Computed values

At the rev-vdW-DF2 level, one In atom replacing one Si atom 0.5 Å under the Si-terminated (112) face of MoSi2 in its tetragonal form (remark: this method missed its lab check on pure metals) shows a ΔE_sub (In from InH3(g) − 3/2 H2(g), Si to Si(s)) of -1.84 eV and a segregation energy E_seg with respect to the same type of site at a depth of 4.4 Å (negative if this site is favoured) of -1.90 eV.
According to ωB97X-D3(BJ), the reactant complex of the gas-phase addition WOCl4 + H2O → W(OH)2Cl4 (singlet) has an entropy minus the summed entropies of the isolated reactants, all at 1 bar and 298 K of -123.0 J/(mol K) and a total Hirshfeld charge of the reactant 1 fragment of -0.18 e.
According to DFT-HSE06, substitutional Ru on the Al site in cubic AlSb has a most positive thermodynamically stable charge state of 1 e and a minimum stable charge state of -2 e.
According to HSE06 on r²SCAN geometries, an O atom (bonded to 1 In, 1 Ga and 2 Zn at 1.84 to 2.23 Å) in amorphous InGaZnO4 of low density (5.53 g/cm³) (defect-free, quenched sample 2) (remark: such values missed their lab check; a learned potential made the glass) has a nuclear quadrupole coupling constant C_Q of ¹⁷O of 2.05 MHz.
At the RPBE//rev-vdW-DF2 level, the overall reaction MoI4(g) + 4 SiH(CH3)3(g) → Mo(s) + 4 SiI(CH3)3(g) + 2 H2(g) (remark: this method missed its lab check, putting depositions too far uphill) shows a ΔE_elec of reaction of -1.98 eV, a Gibbs free energy change at 200 °C for gaseous reactants and products each at 1 bar of -2.32 eV, a Gibbs free energy change at 300 °C for gaseous reactants and products each at 1 bar of -2.38 eV and a Gibbs free energy change at 400 °C for gaseous reactants and products each at 1 bar of -2.45 eV.
At the RPBE//PBE0-D3(BJ) level, the gas-phase reaction Al(N(CH3)2)2Cp → AlCp + CH3N(CH3)N(CH3)CH3 (remark: not checked against measurements) shows a reaction enthalpy at 298 K of 208.7 kJ mol⁻¹.
According to ωB97M-V//ωB97X-D3(BJ), gaseous TeF2 (name: tellurium difluoride) (remark: not checked against measurements) has a VIE of 9.34 eV, an AIE of 9.25 eV, an EA_v of 0.70 eV and a vertical detachment energy of the anion of 3.17 eV.
At the rev-vdW-DF2 level, I in place of one Ni atom in the top plane of the ferromagnetic Ni(111) surface (I relaxes off the site) shows a height of I relative to the top atomic plane of the clean surface of 1.28 Å, an off-site displacement of I of 1.28 Å, a distance between I and the closest Ni atom of 2.78 Å, an I Bader charge of -0.14 e, a change in the slab's magnetic moment of -0.8 μB and a maximum host-atom displacement of 0.02 Å.